DFT results

V_O–H complex near the Al2O3/In0.5Ga0.5As(110) interface, 0.3 Å from Al2O3/In0.5Ga0.5As interface 1 on the upper (110) face of In0.5Ga0.5As, within the amorphous Al2O3
functional: HSE
remark: one site in one model; includes a wider rearrangement of the stack; the passivant doesn't stay bonded at the defect; its depth differs with its charge; not checked against measurements
EB for H relative to H_i 6.0 Å into a-Al2O3 (EF at In0.5Ga0.5As VBM, EB > 0 bound): 0.92 eV
hydrogen binding energy relative to the interstitial 6.0 Å inside amorphous Al2O3, with the Fermi level at the middle of the In0.5Ga0.5As band gap (positive if bound): 0.40 eV
H binding energy (positive if bound) relative to interstitial H 6.0 Å into amorphous Al2O3, Fermi level at the CBM of In0.5Ga0.5As: -0.12 eV